Simulation summary

Pd5SnP in P4/mmm / r2SCAN / formation enthalpy: -0.6 eV/atom